Formula, Symmetry, Theory, Result
BaAcTe4, P4mm, r²SCAN+rVV10, "spin polarization of the current (negative for minority spin) 0.0 %; RMS Fermi velocity v_F,rms 6.67 10⁵ m/s; minimum plasma energy ħω_p over all directions 1.29 eV; resistivity scaling figure of merit ρ_0 × λ 25.2 10⁻¹⁶ Ω m²; product of bulk resistivity and mean free path along the most favourable axis 18.2 10⁻¹⁶ Ω m²; ρλ figure of merit along the least favorable axis 105.8 10⁻¹⁶ Ω m²"
Ti7C3O5, P3m1, r²SCAN+rVV10, "spin polarization of the current (negative for minority spin) -28 %; RMS Fermi velocity v_F,rms 3.11 10⁵ m/s; minimum plasma energy ħω_p over all directions 0.21 eV; resistivity scaling figure of merit ρ_0 × λ 15.0 10⁻¹⁶ Ω m²; product of bulk resistivity and mean free path along the most favourable axis 10.0 10⁻¹⁶ Ω m²; intraband plasma frequency maximised over crystal directions 4.30 eV"
LiMnCuGe2, P4/nmm, r2SCAN, spin polarization of the current (negative for minority spin) 0.0 %; minimum plasma energy ħω_p over all directions 2.00 eV; intraband plasma frequency maximised over crystal directions 3.22 eV; resistivity scaling figure of merit ρ_0 × λ 27.3 10⁻¹⁶ Ω m²; product of bulk resistivity and mean free path along the most favourable axis 22.3 10⁻¹⁶ Ω m²; ρλ figure of merit along the least favorable axis 48.9 10⁻¹⁶ Ω m²
ScNbNi2P2, P21/m, r2SCAN, spin polarization of the current (negative for minority spin) 0.0 %; minimum plasma energy ħω_p over all directions 1.46 eV; intraband plasma frequency maximised over crystal directions 1.89 eV; resistivity scaling figure of merit ρ_0 × λ 45.4 10⁻¹⁶ Ω m²; product of bulk resistivity and mean free path along the most favourable axis 38.2 10⁻¹⁶ Ω m²; ρλ figure of merit along the least favorable axis 60.1 10⁻¹⁶ Ω m²
ReAlB, Cmcm, r²SCAN+rVV10, "spin polarization of the current (negative for minority spin) 0.0 %; RMS Fermi velocity v_F,rms 6.30 10⁵ m/s; minimum plasma energy ħω_p over all directions 2.73 eV; resistivity scaling figure of merit ρ_0 × λ 16.2 10⁻¹⁶ Ω m²; product of bulk resistivity and mean free path along the most favourable axis 10.4 10⁻¹⁶ Ω m²; ρλ figure of merit along the least favorable axis 40.5 10⁻¹⁶ Ω m²"
Ti3C2O2, R-3m, r²SCAN+rVV10, "spin polarization of the current (negative for minority spin) 0.0 %; RMS Fermi velocity v_F,rms 3.98 10⁵ m/s; minimum plasma energy ħω_p over all directions 0.57 eV; resistivity scaling figure of merit ρ_0 × λ 50.0 10⁻¹⁶ Ω m²; product of bulk resistivity and mean free path along the most favourable axis 35.2 10⁻¹⁶ Ω m²; ρλ figure of merit along the least favorable axis 312.1 10⁻¹⁶ Ω m²"
LaB2C2, P4/mbm, r²SCAN+rVV10, "spin polarization of the current (negative for minority spin) 0.0 %; RMS Fermi velocity v_F,rms 7.45 10⁵ m/s; minimum plasma energy ħω_p over all directions 3.64 eV; resistivity scaling figure of merit ρ_0 × λ 17.1 10⁻¹⁶ Ω m²; product of bulk resistivity and mean free path along the most favourable axis 14.6 10⁻¹⁶ Ω m²; ρλ figure of merit along the least favorable axis 26.5 10⁻¹⁶ Ω m²"
thorium dicarbide, C2, r²SCAN+rVV10, "spin polarization of the current (negative for minority spin) 0.0 %; RMS Fermi velocity v_F,rms 6.21 10⁵ m/s; minimum plasma energy ħω_p over all directions 1.84 eV; resistivity scaling figure of merit ρ_0 × λ 14.8 10⁻¹⁶ Ω m²; product of bulk resistivity and mean free path along the most favourable axis 10.1 10⁻¹⁶ Ω m²; ρλ figure of merit along the least favorable axis 77.5 10⁻¹⁶ Ω m²"
Th3Tc2Ge3, Cmcm, r2SCAN, spin polarization of the current (negative for minority spin) 0.0 %; minimum plasma energy ħω_p over all directions 1.50 eV; intraband plasma frequency maximised over crystal directions 1.83 eV; resistivity scaling figure of merit ρ_0 × λ 35.6 10⁻¹⁶ Ω m²; product of bulk resistivity and mean free path along the most favourable axis 29.5 10⁻¹⁶ Ω m²; ρλ figure of merit along the least favorable axis 39.9 10⁻¹⁶ Ω m²
MgHfH4, R-3m, r2SCAN, spin polarization of the current (negative for minority spin) 0.0 %
RhCuBe2, P4/mmm, r2SCAN, spin polarization of the current (negative for minority spin) 0.0 %
NbRhGe, Pnma, r2SCAN, spin polarization of the current (negative for minority spin) 0.0 %; minimum plasma energy ħω_p over all directions 1.45 eV; intraband plasma frequency maximised over crystal directions 1.78 eV; resistivity scaling figure of merit ρ_0 × λ 55.9 10⁻¹⁶ Ω m²; product of bulk resistivity and mean free path along the most favourable axis 47.9 10⁻¹⁶ Ω m²; ρλ figure of merit along the least favorable axis 67.4 10⁻¹⁶ Ω m²
Mn3GeC, Pm-3m, r2SCAN, spin polarization of the current (negative for minority spin) 0.0 %; minimum plasma energy ħω_p over all directions 2.77 eV; intraband plasma frequency maximised over crystal directions 2.77 eV; resistivity scaling figure of merit ρ_0 × λ 17.1 10⁻¹⁶ Ω m²; product of bulk resistivity and mean free path along the most favourable axis 17.1 10⁻¹⁶ Ω m²; ρλ figure of merit along the least favorable axis 17.1 10⁻¹⁶ Ω m²
Sr6AgInN2, P-6m2, r2SCAN, spin polarization of the current (negative for minority spin) 0.0 %; minimum plasma energy ħω_p over all directions 0.83 eV; intraband plasma frequency maximised over crystal directions 0.97 eV; resistivity scaling figure of merit ρ_0 × λ 149.1 10⁻¹⁶ Ω m²; product of bulk resistivity and mean free path along the most favourable axis 138.9 10⁻¹⁶ Ω m²; ρλ figure of merit along the least favorable axis 174.5 10⁻¹⁶ Ω m²
TiAuAl, P63/mmc, r2SCAN, spin polarization of the current (negative for minority spin) 0.0 %; minimum plasma energy ħω_p over all directions 2.21 eV; intraband plasma frequency maximised over crystal directions 3.76 eV; resistivity scaling figure of merit ρ_0 × λ 20.5 10⁻¹⁶ Ω m²; product of bulk resistivity and mean free path along the most favourable axis 12.3 10⁻¹⁶ Ω m²; ρλ figure of merit along the least favorable axis 30.7 10⁻¹⁶ Ω m²
La2PI2, P-3m1, r2SCAN, "spin polarization of the current (negative for minority spin) 0.0 %; minimum plasma energy ħω_p over all directions 0.47 eV; intraband plasma frequency maximised over crystal directions 3.29 eV; resistivity scaling figure of merit ρ_0 × λ 36.4 10⁻¹⁶ Ω m²; product of bulk resistivity and mean free path along the most favourable axis 24.5 10⁻¹⁶ Ω m²; RMS Fermi velocity v_F,rms 5.35 10⁵ m/s"